clean, stepped (001) surface of silicon (2×1, SB steps, rebonded edge), reaction PH3(g) → PH2* + H* (dissociative adsorption) at two neighbouring rebonded atoms at a step's foot (bare Si and bare Si), periodic surface cell, 4.73 nm² | transition-state theory on RPBE//r2SCAN+rVV10 (remark: r2SCAN+rVV10 missed its lab check on barriers; other bonds change too; the steps were kept buckled, though a level form with spins is lower in some methods) | log₁₀ of the first-order rate constant for reaction from the adsorbed state, in s⁻¹, at 400 °C: 11.2 | log₁₀ of the first-order rate constant for reaction from the adsorbed state, in s⁻¹, at 600 °C: 11.4 | log₁₀ of the first-order rate constant for reaction from the adsorbed state, in s⁻¹, at 800 °C: 11.6 | log₁₀ of the first-order rate constant for reaction from the adsorbed state, in s⁻¹, at 1000 °C: 11.7
otherwise H-covered Si(001)-2×1 with rebonded SB steps, reaction Si2H6(g) → Si2H5* + H* (dissociative adsorption) at two neighbouring rebonded atoms at a step's foot (bare Ge and bare Ge), 4.73 nm² cell | transition-state theory on HSE06-D3(BJ)//r2SCAN+rVV10 (remark: r2SCAN+rVV10 missed its lab check on barriers) | log₁₀ of the first-order rate constant for reaction from the adsorbed state, in s⁻¹, at 1000 °C: 11.5
a-SiO2 with 4.1 OH/nm², reaction O-SiH(NMe2)2* + H2O → O-SiH(NMe2)(OH)* + HNMe2 (co-reactant's ligand exchange; following O-H* + SiH(NMe2)3 → O-SiH(NMe2)2* + HNMe2; the grafted Si is bonded to one O of the surface), periodic surface cell, 1.45 nm² | transition-state theory on r2SCAN+rVV10 (remark: this method missed its lab check on barriers; a higher saddle may lie on the way; one patch of a glass that a learned potential made) | log₁₀ of the first-order rate constant for reaction from the adsorbed state, in s⁻¹, at 300 °C: 10.0 | log₁₀ of the first-order rate constant for reaction from the adsorbed state, in s⁻¹, at 400 °C: 10.5
β-Si3N4(0001) with mixed NH2 (6.0 per nm²) and NH (6.0 per nm²) termination, reaction N-Ta(NtBu)(NEt2)2* + NH3 → N-Ta(NtBu)(NH2)(NEt2)* + HNEt2 (co-reactant's ligand exchange; following N-H* + Ta(NtBu)(NEt2)3 → N-Ta(NtBu)(NEt2)2* + HNEt2; the grafted Ta is bonded to one NH of the surface), periodic surface cell, 1.50 nm² | transition-state theory on ωB97M-V//r2SCAN+rVV10 (remark: r2SCAN+rVV10 missed its lab check on barriers) | log₁₀ of the first-order rate constant for reaction from the adsorbed state, in s⁻¹, at 300 °C: 4.7 | log₁₀ of the first-order rate constant for reaction from the adsorbed state, in s⁻¹, at 400 °C: 6.0